Simulation summary

intermetallic RbW (Pm-3m) by PW91 (remark: doubtful: the cell and its end members may not have kept one structure) => energy of mixing from Rb and W in the Im-3m structure 3471 meV/atom
intermetallic Rb3W (Fm-3m) by PBEsol (remark: doubtful: the cell and its end members may not have kept one structure) => energy of mixing from Rb and W in the Im-3m structure 2087 meV/atom